Computed values

According to r²SCAN, C3O2Zr8 [C2/m] has a ΔEf of -1.36 eV/atom.
At the HSE level, carbon bisulfide [I-42d] shows a ΔEf of 0.58 eV/atom.